Relaxed structures from a DFT study of SiH3SiH2 adsorbed on Rh(111) precovered with 9.9 F per nm²

They can include metastable forms and reference structures, such as a clean host or a free molecule. Learned potentials proposed many of the starting structures, and made any amorphous part.

A slab (F10H5Rh64Si2), relaxed in rev-vdW-DF2 with the first 32 atoms held:
81
Lattice="10.7803 0 0 -5.3901 9.336 0 0 0 25" pbc="T T F"
Rh 0 1.556 6
Rh 2.695 1.556 6
Rh 5.39 1.556 6
Rh 8.085 1.556 6
Rh -1.347 3.89 6
Rh 1.347 3.89 6
Rh 4.043 3.89 6
Rh 6.738 3.89 6
Rh -2.695 6.224 6
Rh 0 6.224 6
Rh 2.695 6.224 6
Rh 5.39 6.224 6
Rh -4.043 8.558 6
Rh -1.348 8.558 6
Rh 1.348 8.558 6
Rh 4.043 8.558 6
Rh 1.347 0.778 8.2
Rh 4.043 0.778 8.2
Rh 6.738 0.778 8.2
Rh 9.433 0.778 8.2
Rh 0 3.112 8.2
Rh 2.695 3.112 8.2
Rh 5.39 3.112 8.2
Rh 8.085 3.112 8.2
Rh -1.347 5.446 8.2
Rh 1.347 5.446 8.2
Rh 4.043 5.446 8.2
Rh 6.738 5.446 8.2
Rh -2.695 7.78 8.2
Rh 0 7.78 8.2
Rh 2.695 7.78 8.2
Rh 5.39 7.78 8.2
Rh 8.08 0.01 10.348
Rh 6.738 2.336 10.343
Rh 5.394 0.001 10.418
Rh 10.774 0.005 10.401
Rh 1.335 2.31 10.384
Rh 4.045 2.337 10.407
Rh 9.418 2.327 10.378
Rh -0.03 4.667 10.384
Rh 2.694 4.671 10.426
Rh 5.41 4.666 10.368
Rh 8.07 4.668 10.389
Rh -1.353 7.015 10.386
Rh 1.345 7.003 10.407
Rh 4.042 7.037 10.372
Rh 6.708 6.994 10.379
Rh -2.682 9.328 10.391
Rh 5.361 1.543 12.529
Rh 8.081 1.559 12.493
Rh -1.362 3.915 12.522
Rh 1.34 3.883 12.521
Rh 4.013 3.884 12.515
Rh 6.756 3.921 12.545
Rh 2.663 6.205 12.52
Rh 1.32 8.527 12.537
Rh 4.071 8.571 12.537
Rh 0.025 1.551 12.563
Rh 2.703 1.56 12.552
Rh -2.649 6.216 12.586
Rh 0.002 6.208 12.552
Rh 5.385 6.231 12.611
Rh -4.023 8.607 12.589
Rh -1.346 8.555 12.569
F 6.757 0.802 14.078
F 5.337 3.117 14.09
F 2.536 7.661 14.111
F 9.775 0.547 14.201
F 0.371 3.144 14.166
F 8.201 3.508 14.193
F 4.093 5.471 14.173
H -2.389 6.207 14.213
H -3.894 8.843 14.214
Si -3.986 7.04 14.319
F 2.747 1.711 14.465
F 0.087 6.08 14.467
F -1.333 8.551 14.501
Si 6.16 6.669 16.557
H 6.083 5.189 16.678
H 4.847 7.353 16.689
H -3.559 7.27 17.407

A slab (F10H5Rh64Si2), relaxed in rev-vdW-DF2 with the first 32 atoms held:
81
Lattice="10.7803 0 0 -5.3901 9.336 0 0 0 25" pbc="T T F"
Rh 0 1.556 6
Rh 2.695 1.556 6
Rh 5.39 1.556 6
Rh 8.085 1.556 6
Rh -1.347 3.89 6
Rh 1.347 3.89 6
Rh 4.043 3.89 6
Rh 6.738 3.89 6
Rh -2.695 6.224 6
Rh 0 6.224 6
Rh 2.695 6.224 6
Rh 5.39 6.224 6
Rh -4.043 8.558 6
Rh -1.348 8.558 6
Rh 1.348 8.558 6
Rh 4.043 8.558 6
Rh 1.347 0.778 8.2
Rh 4.043 0.778 8.2
Rh 6.738 0.778 8.2
Rh 9.433 0.778 8.2
Rh 0 3.112 8.2
Rh 2.695 3.112 8.2
Rh 5.39 3.112 8.2
Rh 8.085 3.112 8.2
Rh -1.347 5.446 8.2
Rh 1.347 5.446 8.2
Rh 4.043 5.446 8.2
Rh 6.738 5.446 8.2
Rh -2.695 7.78 8.2
Rh 0 7.78 8.2
Rh 2.695 7.78 8.2
Rh 5.39 7.78 8.2
Rh 5.398 0.013 10.336
Rh 2.693 4.662 10.332
Rh 2.704 0.005 10.392
Rh 8.082 -0.001 10.406
Rh 1.347 2.328 10.42
Rh 4.065 2.346 10.409
Rh 6.734 2.343 10.399
Rh 9.421 2.326 10.424
Rh -0.005 4.659 10.407
Rh 5.383 4.655 10.377
Rh 8.08 4.663 10.393
Rh -1.334 7.018 10.393
Rh 1.365 7.003 10.363
Rh 4.022 7.011 10.372
Rh 6.7 6.983 10.367
Rh 5.373 9.333 10.4
Rh 2.673 1.525 12.524
Rh 1.307 3.868 12.536
Rh 4.051 3.885 12.528
Rh -0.018 6.22 12.509
Rh 2.684 6.253 12.506
Rh 1.358 8.548 12.508
Rh -1.346 8.557 12.498
Rh -0.021 1.535 12.569
Rh 5.441 1.594 12.576
Rh 8.091 1.566 12.556
Rh -1.368 3.891 12.569
Rh 6.735 3.924 12.56
Rh -2.649 6.219 12.595
Rh 5.382 6.235 12.566
Rh -4.036 8.582 12.602
Rh 4.035 8.56 12.566
F 3.997 0.743 14.108
F 2.662 3.071 14.088
F 1.252 5.421 14.086
F 4.064 5.483 14.104
F 0.191 7.897 14.129
F 6.898 1.32 14.205
H -2.364 6.296 14.217
H -3.873 8.766 14.228
Si 6.726 6.949 14.332
F 0.087 1.559 14.479
F -1.324 3.971 14.48
F 6.555 4.176 14.497
F 3.977 8.369 14.495
H 4.873 5.993 16.643
Si 6.197 6.66 16.615
H 7.303 5.83 17.159
H -4.597 8.035 17.182

A slab (F10H5Rh64Si2), relaxed in rev-vdW-DF2 with the first 32 atoms held:
81
Lattice="10.7803 0 0 -5.3901 9.336 0 0 0 25" pbc="T T F"
Rh 0 1.556 6
Rh 2.695 1.556 6
Rh 5.39 1.556 6
Rh 8.085 1.556 6
Rh -1.347 3.89 6
Rh 1.347 3.89 6
Rh 4.043 3.89 6
Rh 6.738 3.89 6
Rh -2.695 6.224 6
Rh 0 6.224 6
Rh 2.695 6.224 6
Rh 5.39 6.224 6
Rh -4.043 8.558 6
Rh -1.348 8.558 6
Rh 1.348 8.558 6
Rh 4.043 8.558 6
Rh 1.347 0.778 8.2
Rh 4.043 0.778 8.2
Rh 6.738 0.778 8.2
Rh 9.433 0.778 8.2
Rh 0 3.112 8.2
Rh 2.695 3.112 8.2
Rh 5.39 3.112 8.2
Rh 8.085 3.112 8.2
Rh -1.347 5.446 8.2
Rh 1.347 5.446 8.2
Rh 4.043 5.446 8.2
Rh 6.738 5.446 8.2
Rh -2.695 7.78 8.2
Rh 0 7.78 8.2
Rh 2.695 7.78 8.2
Rh 5.39 7.78 8.2
Rh 10.779 -0.001 10.346
Rh 6.731 7.003 10.345
Rh 1.339 2.334 10.417
Rh 4.027 2.321 10.398
Rh 6.733 2.329 10.418
Rh 9.433 2.33 10.416
Rh -2.681 4.686 10.383
Rh 0.015 4.661 10.386
Rh 2.675 4.674 10.399
Rh 5.364 4.682 10.375
Rh -1.344 7.012 10.381
Rh 1.363 7.023 10.426
Rh 4.05 7.01 10.415
Rh -2.72 9.325 10.365
Rh -0.017 9.314 10.368
Rh 2.717 9.32 10.357
Rh 2.69 1.585 12.534
Rh 5.383 1.588 12.504
Rh 8.066 1.596 12.51
Rh 4.04 3.875 12.532
Rh 6.735 3.887 12.524
Rh -2.689 6.22 12.5
Rh 5.386 6.17 12.538
Rh -4.057 8.549 12.483
Rh -1.349 8.53 12.533
Rh 4.002 8.546 12.524
Rh 0.004 1.597 12.559
Rh -1.368 3.898 12.551
Rh 1.339 3.914 12.561
Rh -0.032 6.189 12.596
Rh 1.335 8.531 12.632
Rh 2.702 6.224 12.68
F 4.079 0.802 14.09
F 9.403 0.815 14.082
F 1.359 1.109 14.132
H 3.546 5.841 14.088
F 5.426 7.765 14.094
F 6.78 0.726 14.165
F 6.466 5.062 14.177
H -0.327 5.871 14.198
F -2.53 7.466 14.174
F 4.122 3.651 14.446
F -1.55 3.846 14.467
F 1.319 3.941 14.486
Si 0.584 7.326 14.561
Si 2.629 6.511 15.301
H -0.34 8.046 15.482
H 3.494 7.636 15.748
H 2.626 5.328 16.197

A slab (F10H5Rh64Si2), relaxed in rev-vdW-DF2 with the first 32 atoms held:
81
Lattice="10.7803 0 0 -5.3901 9.336 0 0 0 25" pbc="T T F"
Rh 0 1.556 6
Rh 2.695 1.556 6
Rh 5.39 1.556 6
Rh 8.085 1.556 6
Rh -1.347 3.89 6
Rh 1.347 3.89 6
Rh 4.043 3.89 6
Rh 6.738 3.89 6
Rh -2.695 6.224 6
Rh 0 6.224 6
Rh 2.695 6.224 6
Rh 5.39 6.224 6
Rh -4.043 8.558 6
Rh -1.348 8.558 6
Rh 1.348 8.558 6
Rh 4.043 8.558 6
Rh 1.347 0.778 8.2
Rh 4.043 0.778 8.2
Rh 6.738 0.778 8.2
Rh 9.433 0.778 8.2
Rh 0 3.112 8.2
Rh 2.695 3.112 8.2
Rh 5.39 3.112 8.2
Rh 8.085 3.112 8.2
Rh -1.347 5.446 8.2
Rh 1.347 5.446 8.2
Rh 4.043 5.446 8.2
Rh 6.738 5.446 8.2
Rh -2.695 7.78 8.2
Rh 0 7.78 8.2
Rh 2.695 7.78 8.2
Rh 5.39 7.78 8.2
Rh 5.398 0.013 10.337
Rh 2.693 4.662 10.332
Rh 2.703 0.005 10.392
Rh 8.082 -0.001 10.406
Rh 1.347 2.328 10.421
Rh 4.064 2.346 10.409
Rh 6.734 2.343 10.399
Rh 9.421 2.326 10.424
Rh -0.005 4.659 10.406
Rh 5.383 4.655 10.377
Rh 8.08 4.663 10.393
Rh -1.334 7.018 10.392
Rh 1.365 7.003 10.364
Rh 4.023 7.011 10.372
Rh 6.7 6.983 10.367
Rh 5.373 9.333 10.4
Rh 2.673 1.525 12.525
Rh 1.307 3.868 12.536
Rh 4.051 3.885 12.528
Rh -0.018 6.22 12.509
Rh 2.683 6.253 12.506
Rh 1.358 8.548 12.508
Rh -1.346 8.557 12.498
Rh -0.021 1.535 12.569
Rh 5.441 1.594 12.576
Rh 8.09 1.566 12.556
Rh -1.368 3.891 12.569
Rh 6.735 3.924 12.56
Rh -2.649 6.218 12.594
Rh 5.382 6.235 12.566
Rh -4.036 8.582 12.603
Rh 4.035 8.56 12.566
F 3.995 0.743 14.109
F 2.663 3.072 14.088
F 1.251 5.42 14.086
F 4.063 5.485 14.104
F 0.191 7.898 14.13
F 6.897 1.321 14.205
H -2.361 6.296 14.215
H -3.875 8.764 14.23
Si 6.727 6.947 14.332
F 0.088 1.558 14.479
F -1.325 3.97 14.48
F 6.556 4.178 14.497
F 3.976 8.369 14.495
H 4.899 5.944 16.642
Si 6.206 6.643 16.615
H 7.332 5.837 17.155
H -4.62 8.015 17.186
